Computed values

compound, symmetry, system, functional, remark, result
cubic yttria, Ia-3, "Ge-on-Y substitution, on Y bonded to 6 O at 2.28 Å on average, magnetization 0 μB per cell at charge -1 and 1 μB per cell at charge -2, not the lowest-energy form at charge -1", DD-r2SCAN, such values missed their lab check, "ΔE_rel at q = -1, initial geometry q = -2 1.52 eV; ΔE_rel at q = -2, initial geometry q = -1 1.68 eV"
cubic gallium(III) phosphide, F-43m, "struck Ga lattice atom, E_recoil = 11.9 eV, single run, T = 0 K, N = 144 atoms, CN = 4 (P), PKA direction [0.34 0.92 -1], 49° off the PKA→P bond vector, impact parameter b = 1.0 Å to Ga 3.7 Å ahead", RPBE on r2SCAN geometries, not checked against measurements, maximum potential energy along the trajectory relative to the perfect crystal 8.57 eV
a-InGaZnO (In:Ga:Zn = 1:1:4), -, "Zn atom (bonded to 4 O; 2.59 Å from the defect) at interstitial H (charge +1; as a hydroxyl; nearest metals Zn at 2.4 Å, Ga at 2.4 Å, Zn at 2.6 Å, In at 2.7 Å and Ga at 3.3 Å)", LAK on r2SCAN geometries, such values missed their lab check; a learned potential made the glass; includes a lasting rearrangement of the glass, nuclear quadrupole coupling constant C_Q of ⁶⁷Zn 37.4 MHz
reaction 2 CoCp(CO)2(g) + 9 AlH3(N(CH3)3)(g) → Co2Al9(s) + 9 N(CH3)3(g) + 2 CH3CHCH2(g) + 2 C2H4(g) + 4 CO(g) + 17/2 H2(g), -, -, ωB97M(2) with measured sublimation enthalpies and rev-vdW-DF2's formation energy of the solid, the same calculation in ωB97M-V missed its lab check, heat of reaction at 298 K (ΔH) 2.46 eV
EtOH adsorbed on bare amorphous Al2O3, -, "coverage 0.90 per nm², intact", rev-vdW-DF2//r2SCAN+rVV10, "not checked against measurements; one small patch, and a learned potential made the glass; at best metastable, as a reacted form is lower in r2SCAN+rVV10", ΔE_ads (negative means binding) -1.43 eV
NH-precovered Rh(111) (7.9 NH per nm²) with adsorbed H2, -, supercell area of 1.01 nm², RPBE//rev-vdW-DF2, the same calculation in rev-vdW-DF2 missed its lab check on clean surfaces, binding energy to the surface (negative if bound) 0.02 eV
an O vacancy near the interface of amorphous ZrO2 on amorphous SiO2, -, "5.7 Å into the amorphous ZrO2 from interface 2, at a site bonded to 3 Zr", r²SCAN, one site in one model; shallow levels aren't counted; a lower structure may be missing, thermodynamically stable charge state with E_F at the valence band maximum of amorphous ZrO2 2 e; stable charge state with the Fermi level at the conduction band minimum of a-ZrO2 -2 e
amorphous In-Zn mixed oxide with a molar In-to-Zn ratio of 1:2, -, "In atom (bonded to 5 O; 2.95 Å from the defect) at an O vacancy (charge +2; the missing O was bonded to 2 In and 2 Zn; nearest metals Zn at 2.3 Å, Zn at 2.3 Å, In at 2.7 Å, In at 3.0 Å and Zn at 3.0 Å)", HSE06 on r2SCAN geometries, "such values missed their lab check, which had only other elements; a learned potential made the glass", ¹¹⁵In quadrupolar coupling constant C_Q -155 MHz
gallium(III) nitride, -, "In-Zn pair (In_Ga–Zn_Ga), charge 0, spin 1/2, about Cs symmetry, nucleus: Ga with 4 N at 1.94 to 1.96 Å, 1.94 Å from the atom with the most spin", PBEsol on HSE06 geometries, the isotropic part lacks core polarization, ⁶⁹Ga isotropic hyperfine coupling -35.8 MHz; Ga-69 dipolar hyperfine constant A_dip (A∥ = A_iso + 2A_dip) -0.96 MHz
outward migration of carbon at Mo(111), -, "1.9 C atoms/nm², from the lowest-energy site at a depth of 2.15–4.3 Å to the lowest-energy site within 2.15 Å below the surface", r2SCAN+rVV10 on rescaled rev-vdW-DF2 geometries, the same calculation in rev-vdW-DF2 missed its lab check, overall barrier height excluding zero-point energy 1.73 eV
perovskite-phase BaZrO3 with 1 lanthanum and 1 lithium co-substituted for barium in every 8 formula units, -, "lowest-energy configuration found, zero stress, space group Pm, pseudocubic axes with a ≤ b ≤ c", r2SCAN+rVV10, not checked against measurements, a-axis lattice constant 4.158 Å; lattice parameter b 4.160 Å; lattice constant c 4.181 Å; volume per formula unit 72.33 Å^3; average cation–anion–cation bond angle between linked octahedra 166.6 deg
"TiN(111), with a full layer of NH in the places of the next N", -, "surface N atom (bonded to H and 3 Ti, and to Zr of the adsorbate; 0.1 Å above the adsorbate-free surface's top heavy atom; one of 2 alike) beside the adsorbed product of the step N-H* + ZrCl4 → N-ZrCl3* + HCl, coverage 1.08 per nm²", r2SCAN on r2SCAN+rVV10 geometries, an idealized termination; the product may have lower forms, "ground-state partial charge on N from Bader analysis -1.59 e; net Bader charge of the core-ionized nitrogen atom, core-hole charge included -1.40 e"